DFT results

orthorhombic PbInCl3 in Pnma, no. 62 was studied in r2SCAN+rVV10, where its volume equals 30.0 Å³ per atom. Within r2SCAN+U, orthorhombic Li2NiO3 in Fddd, no. 70 is found to have a density of 4.25 g/cm³ and an energy above competing phases of -43 meV/atom. Within r2SCAN+rVV10, a neutral Te-site vacancy in monoclinic Sr3MgCdSb2Te2 in P2/m, no. 10 is found to have a change of the net moment by a vacancy of 0.00 μB. the (001) alpha-tungsten disilicide surface (slab: large) was studied in RPBE, where its adsorption energy of C by RPBE equals 1.48 eV, its adsorption energy of O by RPBE equals -0.28 eV and its adsorption energy of C less that of O by RPBE equals 1.77 eV.